{"compound": "Fe9Al13Ge2", "space_group": "P2/m", "method": "r2SCAN", "total magnetic moment per atom [μB/atom]": 0.0}
{"compound": "Ca5As8", "space_group": "C2/m", "method": "HSE06", "theoretical band-gap energy [eV]": 1.2}